DFT results

compound & symmetry & case & functional & remark & result \\
\hline
Ru & Fm3̄m & selenium replacing ruthenium at the intrinsic stacking fault on the (111) plane & PBEsol on rescaled r2SCAN geometries (VASP) & not checked against measurements; the reference site may not be converged & segregation energy at the site closest to the fault plane (negative = bound) 0.605 eV; minimum segregation energy among sites near the fault, negative if attractive -0.017 eV \\
SiC & P63mc & interstitial Cu at the single Shockley stacking fault (3,1) on (0001), 4H polytype, Zhdanov numbers counted towards the Si face, charge +1 & HSE06 on r2SCAN geometries (VASP) & not checked against measurements; uncertain by about 0.005 eV from the potential step across the fault & ΔE_seg (most stable site in or adjacent to the polar fault vs. the side where the guest is lower in energy, < 0 if bound) 0.014 eV \\